DFT results

initially clean Mo(110) surface with F at a coverage of 1.2 × 10¹⁴ cm⁻², recoil ejection of MoF from the surface, MoF with its shared ligands kicked outward normal to the surface, its Mo bonded to 10 surface Mo atoms and its F atoms making 2 bonds to surface Mo, Mo 1.48 Å under the uppermost atom, 0.84 nm², 0 K, one run at 9.008 eV recoil; r²SCAN molecular dynamics; net rise of the MoF over the first 14.63 fs 0.55 angstrom; net rise of the MoF over the first 29.58 fs 1.06 angstrom; net rise of the MoF over the first 45.95 fs 1.55 angstrom; net rise of the MoF over the first 62.73 fs 2.00 angstrom; net rise of the MoF over the first 84.95 fs 2.52 angstrom; net rise of the MoF over the first 111.1 fs 3.03 angstrom